First-principles data

Compound; Symmetry; Theory; Result
Pd4InSb12; Im-3; r²SCAN+rVV10; "unscreened free-electron (Drude) plasma energy 3.80 eV; energy of the lowest-lying plasmon 15.21 eV; quasi-static Q_LSPR (−ε1/ε2) at 633 nm 0.09; αs (opaque sample) 37 %; daylight transmittance of a 10 nm film 19 %; average interband ε₂ between 800 and 2500 nm 44"
Mg3TiPd12; P4/mmm; DFT (r2SCAN); "unscreened free-electron (Drude) plasma energy 4.15 eV; minimum Drude plasma frequency over polarization directions 3.39 eV; quasi-static Q_LSPR (−ε1/ε2) at 633 nm 0.31; αs (opaque sample) 35 %; daylight transmittance of a 10 nm film 21 %; width of the energy range where the principal components of Re ε differ in sign 0.00 eV"
Ca₃Co₈B₆; Fmmm; DFT (r2SCAN); "unscreened free-electron (Drude) plasma energy 2.70 eV; minimum Drude plasma frequency over polarization directions 2.54 eV; energy of the lowest-lying plasmon 13.45 eV; αs (opaque sample) 49 %; daylight transmittance of a 10 nm film 30 %; width of the energy range where the principal components of Re ε differ in sign 0.00 eV"
NiCuZn; I4mm; DFT (r2SCAN); "unscreened free-electron (Drude) plasma energy 6.42 eV; minimum Drude plasma frequency over polarization directions 6.09 eV; energy of the lowest-lying plasmon 11.49 eV; quasi-static Q_LSPR (−ε1/ε2) at 633 nm 0.50; αs (opaque sample) 33 %; daylight transmittance of a 10 nm film 28 %"
LaMg₆Sn₂; P4/mmm; DFT (r2SCAN); "unscreened free-electron (Drude) plasma energy 4.15 eV; minimum Drude plasma frequency over polarization directions 3.92 eV; energy of the lowest-lying plasmon 11.88 eV; quasi-static Q_LSPR (−ε1/ε2) at 633 nm 0.56; αs (opaque sample) 31 %; daylight transmittance of a 10 nm film 19 %"
Ca₂RhAu₃Ga₄; P4̄m2; DFT (r2SCAN); "unscreened free-electron (Drude) plasma energy 4.59 eV; minimum Drude plasma frequency over polarization directions 3.07 eV; energy of the lowest-lying plasmon 12.09 eV; quasi-static Q_LSPR (−ε1/ε2) at 633 nm 0.67; αs (opaque sample) 33 %; daylight transmittance of a 10 nm film 30 %"
Y₄Sb₂TeSe; P2/m; r²SCAN+rVV10; "unscreened free-electron (Drude) plasma energy 4.27 eV; minimum Drude plasma frequency over polarization directions 4.12 eV; energy of the lowest-lying plasmon 1.37 eV; spectral width of the transmission window above the plasmon 0.00 eV; αs (opaque sample) 58 %; daylight transmittance of a 10 nm film 53 %"
Pt₂ZnSi₂; C2/m; DFT (r2SCAN); "unscreened free-electron (Drude) plasma energy 4.43 eV; minimum Drude plasma frequency over polarization directions 4.04 eV; energy of the lowest-lying plasmon 18.21 eV; αs (opaque sample) 52 %; daylight transmittance of a 10 nm film 21 %; width of the energy range where the principal components of Re ε differ in sign 0.00 eV"